Simulation summary

Y₂CaSe₄ [Imma] | r2SCAN+rVV10 | electron band mass: 0.43 mₑ
Pd₄MgP₂ [Cmmm] | DFT (r2SCAN) | interband contribution to ε_2 at 0.5 eV: 39 | interband contribution to ε_2 at 0.75 eV: 37 | interband contribution to ε_2 at 1 eV: 42 | interband contribution to ε_2 at 1.25 eV: 37 | interband contribution to ε_2 at 1.5 eV: 24 | interband contribution to ε_2 at 2 eV: 13
type-II clathrate Si | DFT (r2SCAN) | modulus of elasticity in shear: 50.0 GPa | E: 125 GPa | Poisson's ratio σ: 0.25 | crystallographic density D_x: 2.00 g/cm3 | hydrostatic bulk modulus: 82.6 GPa | Ranganathan–Ostoja-Starzewski anisotropy index: 0.00; vs experimental value: Si (cubic, Fd-3m): density 2.33 g/cm³ (298 K); Si (diamond, Fd-3m): bulk modulus 98 GPa; Si (phase not stated): shear modulus 66.5 GPa (isotropic average), Young's modulus 160 GPa (membrane material), Poisson's ratio 0.22 (isotropic average)
Co₅Fe₃ [C2] | DFT (r2SCAN) | saturation magnetization: 2.34 T | spin polarization at the Fermi level: -53 %
IrSr₃O₆ [R3̄] | DFT (r2SCAN) | Ir spin moment magnitude (with SOC): 1.13 μ_B | O spin moment magnitude (with SOC): 0.16 μ_B
CuY₆Te₂ [P6̄2m] | r2SCAN+rVV10 | worst-axis ρ_0λ: 58.4 ×10⁻¹⁶ Ω m² | transport spin polarization P_t: 20 %
RhMoNb₆ [Pm3̄] | DFT (r2SCAN) | L*: 85 | CIELAB a* (+ red, − green): 0.00 | b* coordinate in CIELAB colour space: 3 | C* (CIELAB color): 3
Al₂Se₃ [P2₁/c] | r2SCAN+rVV10 | E_hull: 18 meV/atom | E_coh per atom: 4.10 eV atom⁻¹ | crystallographic density D_x: 3.70 g/cm3; vs experimental value: Al2Se3 (defect wurtzite, P63mc): density 3.91 g/cm³; Al2Se3 (phase not stated): cohesive energy 3.93 eV per atom (heats of formation)
HgGdFrS₃ [Cmcm] | r2SCAN+rVV10 | electron mass parallel to the c-axis: 0.28 mₑ | electron effective mass m_e* along the a direction: 0.32 mₑ | electron mass parallel to the b-axis: 0.49 mₑ
ScZr2Ni3Al3 [Amm2] | DFT (r2SCAN) | modulus of elasticity in shear: 60.9 GPa | E: 159 GPa | Poisson's ratio σ: 0.31 | crystallographic density D_x: 5.66 g/cm3 | hydrostatic bulk modulus: 137 GPa | Ranganathan–Ostoja-Starzewski anisotropy index: 2.3
Sn₂BiAgS₄ [P2/m] | DFT (r2SCAN) | E_f: -0.32 eV atom⁻¹
Co₃C₂O₁₀Se₂ [C2/m] | r2SCAN+U | spacing between the uppermost valence band and the next one of like spin: 0.14 eV
BaCuCmO₂(BO₃) [P4bm] | r2SCAN+U | E_f: -2.74 eV atom⁻¹
ZnPdCa₄ [P4/mmm] | DFT (r2SCAN) | density of states at the Fermi level: 0.59 per eV per atom
Ca3CuZn2 [Pnma] | DFT (r2SCAN) | electric field gradient V_zz at Cu: 3.26 ×10²¹ V/m² | EFG asymmetry parameter η at the Cu site: 0.01 | unsigned quadrupole coupling constant (QCC) of Cu: 17.3 MHz | highest nuclear quadrupole resonance frequency of copper: 8.66 MHz
SnRh₄Ba₂Sb₃ [P4̄m2] | DFT (r2SCAN) | mean atoms-in-molecules (AIM) charge on Ba: 1.26 e | mean atoms-in-molecules (AIM) charge on Rh: -0.72 e | mean atoms-in-molecules (AIM) charge on Sn: 0.34 e | mean atoms-in-molecules (AIM) charge on Sb: 0.01 e
Bi₂MnZr₃Sc₃ [P6̄2m] | DFT (r2SCAN) | magnetic moment: 0.00 Bohr magnetons per atom
ZnCu₆Sc₂ [P3̄m1] | DFT (r2SCAN) | electric field gradient V_zz at Sc: 0.24 ×10²¹ V/m² | EFG asymmetry parameter η at the Sc site: 0.00 | unsigned quadrupole coupling constant (QCC) of Sc: 1.26 MHz | highest nuclear quadrupole resonance frequency of scandium: 0.270 MHz | electric field gradient V_zz at Cu: 2.31 ×10²¹ V/m² | EFG asymmetry parameter η at the Cu site: 0.50
Tm₂O₂Se [P3̄m1] | DFT (r2SCAN) | in-plane (ab) hole effective mass: 0.51 mₑ | c-axis hole effective mass: 5.0 mₑ
La₃AsSe₆ [Cmc2₁] | r2SCAN+rVV10 | 5d orbital population per La atom (occupied states): 1.8 | 4f orbital population per La atom (occupied states): 0.2 | centre of gravity of the occupied La 4f states with respect to the top of the valence band: -1.23 eV | 4s orbital population per As atom (occupied states): 1.9 | centre of gravity of the occupied As 4s states with respect to the top of the valence band: -10.49 eV | 4p orbital population per As atom (occupied states): 2.7
Al₃RhNi₂Hf₃ [P6̄2m] | DFT (r2SCAN) | partial DOS of Hf 5d states at E_F per eV and Hf atom: 0.64 | partial DOS of Ni 3d states at E_F per eV and Ni atom: 0.37 | partial DOS of Rh 4d states at E_F per eV and Rh atom: 0.30 | partial DOS of Al 3p states at E_F per eV and Al atom: 0.31
Mg4GaBi2 [P1] | DFT (r2SCAN) | 4s orbital population per Ga atom (occupied states): 1.6 | Ga 4s-band center vs. E_F (occupied states): -6.36 eV | 4p orbital population per Ga atom (occupied states): 3.5 | Ga 4p-band center vs. E_F (occupied states): -2.40 eV | 6s orbital population per Bi atom (occupied states): 1.9 | Bi 6s-band center vs. E_F (occupied states): -11.12 eV
La5Sn2Bi2 [Cmce] | r2SCAN+rVV10 | E_f: -1.08 eV atom⁻¹
Sc₂TlCsBr₈ [R3̄] | r2SCAN+rVV10 | atomic volume: 37.2 A^3/atom